Calculated properties

Q: What does HSE give for a vacancy–Te defect pair (v_Ga–Te_As) in ZB GaAs (charge -1, spin 1/2, about Cs symmetry, nucleus: Ga with 4 As at 2.44 to 2.49 Å, 5.95 Å from the atom with the most spin, mean of 2 alike) (remark: sensitive to the k-mesh)?
A: The net spin on the atom (in its Voronoi cell) is 0.017 electrons, the net s spin on the atom (in its PAW sphere) is 0.002 electrons, the net p spin on the atom (in its PAW sphere) is 0.013 electrons and the net d spin on the atom (in its PAW sphere) is 0.002 electrons.

Q: What does r²SCAN on HSE06 geometries give for a substitutional Ca impurity at the Si site in 4H-SiC in P6₃mc (4H polytype, charge 0, spin 1, on the quasi-cubic site of Si, about Cs symmetry, nucleus: Si with 4 C at 1.85 to 1.88 Å, 1.85 Å from the atom with the most spin, mean of 2 alike)?
A: The net spin on the atom (in its Voronoi cell) is -0.002 electrons.

Task: estimate the DD-PBE0 on HSE06 geometries result for a substitutional Os impurity at the In site in bixbyite In₂O₃ (charge +1, spin 1, on the In site with 6 O at a mean 2.18 Å, about Ci symmetry, nucleus: Os with 6 O at 1.99 to 2.05 Å, part of the defect and with the most spin).
Answer: net spin on the atom (in its Voronoi cell) 1.541 electrons

Q: What does HSE give for a Cr–Zn defect pair (Crᵢ–Zn_Si) in diamond cubic Si (charge +1, spin 3/2, about C3v symmetry, nucleus: Si with 4 Si at 2.34 to 2.35 Å, 4.9 Å from the atom with the most spin, mean of 3 alike) (remark: may be spin-contaminated)?
A: The net spin on the atom (in its Voronoi cell) is -0.001 electrons, the net s spin on the atom (in its PAW sphere) is 0.002 electrons, the net p spin on the atom (in its PAW sphere) is -0.004 electrons and the net d spin on the atom (in its PAW sphere) is 0.001 electrons.

Q: What does HSE give for a Ge–Fe defect pair (Ge_Ga–Fe_Ga) in beta-Ga₂O₃ in C2/m (charge 0, spin 2, on the Ga site with 4 O at a mean 1.84 Å and the Ga site with 6 O at a mean 2.00 Å, about C1 symmetry, nucleus: Fe with 6 O at 2.00 to 2.20 Å, part of the defect and with the most spin)?
A: The net spin on the atom (in its Voronoi cell) is 3.700 electrons, the net s spin on the atom (in its PAW sphere) is 0.016 electrons, the net p spin on the atom (in its PAW sphere) is 0.017 electrons and the net d spin on the atom (in its PAW sphere) is 3.640 electrons.

Task: estimate the r²SCAN on HSE06 geometries result for a Si–Be defect pair (Si_Al–Be_Al) in wurtzite AlN in P6₃mc (charge +1, spin 1/2, about Cs symmetry, nucleus: Si with 4 N at 1.77 to 1.78 Å, part of the defect, 4.97 Å from the atom with the most spin).
Answer: net spin on the atom (in its Voronoi cell) 0.001 electrons

Q: What does HSE give for a substitutional Au impurity at the Si site in zinc blende Si₀.₅Ge₀.₅ in F4̄3m (an ordered alloy, charge +1, spin 1, about C1 symmetry, nucleus: Ge with 3 Si at 2.38 to 2.42 Å and 1 Au at 2.50 Å, 2.5 Å from the atom with the most spin) (remark: the ground state is unsure)?
A: The net spin on the atom (in its Voronoi cell) is 0.193 electrons, the net s spin on the atom (in its PAW sphere) is 0.009 electrons, the net p spin on the atom (in its PAW sphere) is 0.099 electrons and the net d spin on the atom (in its PAW sphere) is 0.004 electrons.

Q: What does PBEsol on HSE06 geometries give for Al on Hf's site next to F on O's site in HfZrO4 in Pc (polar orthorhombic phase, Hf and Zr in alternate (001) planes, charge -1, spin 1/2, on the O site with 2 Hf and 1 Zr at a mean 2.11 Å, about C1 symmetry, nucleus: Hf with 7 O at 2.06 to 2.33 Å, 3.26 Å from the atom with the most spin)?
A: The net spin on the atom (in its Voronoi cell) is 0.084 electrons.

Task: estimate the r²SCAN on HSE06 geometries result for a C–C defect pair (C_B–C_B) in BN in F4̄3m (charge +1, spin 1/2, about Cs symmetry, nucleus: C with 4 N at 1.42 to 1.52 Å, part of the defect, 2.85 Å from the atom with the most spin).
Answer: net spin on the atom (in its Voronoi cell) 0.006 electrons

Q: What does PBEsol on HSE06 geometries give for a Si–Si defect pair (Si_N–Si_N) in beta-Si₃N₄ (charge -1, spin 1/2, on the N site with 3 Si at a mean 1.73 Å and the N site with 3 Si at a mean 1.73 Å, about C1 symmetry, nucleus: Si with 4 N at 1.70 to 1.77 Å, 2.99 Å from the atom with the most spin) (remark: this charge is never the stable one)?
A: The net spin on the atom (in its Voronoi cell) is 0.020 electrons.

Q: What does PBEsol on HSE06 geometries give for a W–La defect pair (W_Hf–La_Hf) in baddeleyite-type HfO₂ (charge +2, spin 1/2, about C1 symmetry, nucleus: Hf with 7 O at 2.00 to 2.57 Å, 2.19 Å from the atom with the most spin)?
A: The net spin on the atom (in its Voronoi cell) is -0.010 electrons.

Q: What does r²SCAN on HSE06 geometries give for a substitutional Ir impurity at the Ga site in InGaZnO₄ in P2/m (Ga and Zn ordered in rows, charge 0, spin 1, about Cs symmetry, nucleus: Ir with 5 O at 2.02 to 2.10 Å, part of the defect and with the most spin)?
A: The net spin on the atom (in its Voronoi cell) is 1.386 electrons.

Q: What does DD-PBE0 on HSE06 geometries give for a substitutional Re impurity at the Si site in α-quartz SiO₂ in P3₂21 (charge +1, spin 1, about C2 symmetry, nucleus: Re with 4 O at 1.82 to 1.83 Å, part of the defect and with the most spin)?
A: The net spin on the atom (in its Voronoi cell) is 1.404 electrons.

Q: What does DD-PBE0 on HSE06 geometries give for Os on Ti's site in rutile TiO2 in P42/mnm (charge -1, spin 1/2, about C2h symmetry, nucleus: Ti with 6 O at 1.93 to 2.03 Å, 3.58 Å from the atom with the most spin, mean of 4 alike)?
A: The net spin on the atom (in its Voronoi cell) is 0.013 electrons.

Task: estimate the r²SCAN on HSE06 geometries result for Al on Y's site in cubic Y2O3 in Ia-3 (charge +2, spin 1, on the Y site with 6 O at a mean 2.28 Å, about C2 symmetry, nucleus: Y with 6 O at 2.22 to 2.48 Å, 2.34 Å from the atom with the most spin, mean of 2 alike).
Answer: net spin on the atom (in its Voronoi cell) -0.007 electrons

Task: estimate the HSE result for a substitutional Pd impurity at the Zr site in monoclinic ZrO₂ in P2₁/c (charge +1, spin 1/2, about C1 symmetry, nucleus: Zr with 7 O at 2.05 to 2.36 Å, 2.36 Å from the atom with the most spin) (remark: a lower, rearranged state exists).
Answer: net spin on the atom (in its Voronoi cell) -0.010 electrons, net s spin on the atom (in its PAW sphere) -0.002 electrons, net p spin on the atom (in its PAW sphere) -0.001 electrons and net d spin on the atom (in its PAW sphere) -0.007 electrons